Calculated properties

With GGA-PBEsol, we obtain for ordered InTe0.75S0.25 (space group Pm) (remark: doubtful: the cell and its end members may not have kept one structure) a mixing energy relative to InS and InTe in the Pnnm structure of 30.56 meV/atom.